First-principles data

Formula, Symmetry, Case, Theory, Result
Co7Hf4Ge6, "Im-3m, #229", "Ni_Co (6-fold site), 7.14% Ni substitution", PBEsol, mean density of states in a window of roughly ±0.4 eV centred on EF 0.543 states/eV per atom
Al3CoSc2, "P63/mmc, #194", "Ni_Co, 16.7% Ni substitution", HSE06, mean density of states in a window of roughly ±0.4 eV centred on EF 0.423 states/eV per atom
Mg2LaZn3, P6/mmm, "Cu substituting for Mg, 1 in 12", r2SCAN+SOC, mean density of states in a window of roughly ±0.4 eV centred on EF 0.421 states/eV per atom
AlCu5AgPt, "R3m, #160", -, PBEsol, mean density of states in a window of roughly ±0.4 eV centred on EF 0.354 states/eV per atom
K4W2OCl10, Fmmm, -, r2SCAN+SOC, mean density of states in a window of roughly ±0.4 eV centred on EF 0.518 states/eV per atom
Al4PtRu3, "Pmmm, #47", "Ge_Al (next to 6 Al, 2 Pt and 6 Ru), sublattice concentration 1/16", optB88-vdW, mean density of states in a window of roughly ±0.4 eV centred on EF 0.456 states/eV per atom
chromium nitride (CrN), "I4/mmm, #139", "Sb_Cr, sublattice concentration 1/16", PBEsol, mean density of states in a window of roughly ±0.4 eV centred on EF 0.601 states/eV per atom; spin polarisation in the vicinity of the Fermi level 6.70 %; total magnetization of the cell 2.774 Bohr magnetons; highest spin moment of any atom 2.087 Bohr magnetons
ZnScY2, "P4mm, #99", -, vdW-DF2, mean density of states in a window of roughly ±0.4 eV centred on EF 1.338 states/eV per atom
SnZn4Au3Ca2, "P-4m2, #115", -, r2SCAN, mean density of states in a window of roughly ±0.4 eV centred on EF 0.382 states/eV per atom
VWO4, "I41md, #109", -, PBEsol, mean density of states in a window of roughly ±0.4 eV centred on EF 0.399 states/eV per atom; modulus of rigidity (Hill average) 112.2 GPa; VRH Young's modulus 294.3 GPa; elastic modulus C11 494.7 GPa; elastic modulus C12 121.3 GPa; elastic modulus C13 184.7 GPa
Ni2TiSc, "P4/mmm, #123", "Pt_Ni, 12.5% Pt substitution", HISS, mean density of states in a window of roughly ±0.4 eV centred on EF 0.490 states/eV per atom
In2BNP2, "P3m1, #156", -, PBEsol, mean density of states in a window of roughly ±0.4 eV centred on EF 0.105 states/eV per atom
spinel VMg2O4, -, "Nb_V, sublattice concentration 1/4", r2SCAN, mean density of states in a window of roughly ±0.4 eV centred on EF 0.203 states/eV per atom; spin polarisation in the vicinity of the Fermi level 99.99 %; total magnetization of the cell 4 Bohr magnetons; highest spin moment of any atom 1.302 Bohr magnetons
CrTi8WC10, "C2/m, #12", "Cr_Ti⁰ (site 3 of 4), calculated in a cell of 40 atoms", optB88-vdW, mean density of states in a window of roughly ±0.4 eV centred on EF 0.330 states/eV per atom; spin polarisation in the vicinity of the Fermi level 18.82 %; total magnetization of the cell 4.652 Bohr magnetons; highest spin moment of any atom 1.753 Bohr magnetons
NbRh3, Pm-3m, "Cu substituting for Rh, 16.7% Cu", HSE06, mean density of states in a window of roughly ±0.4 eV centred on EF 0.360 states/eV per atom
CaCuO2, P4/mmm, "Ga substituting for Cu, 1 in 8", rev-vdW-DF2+U, mean density of states in a window of roughly ±0.4 eV centred on EF 0.146 states/eV per atom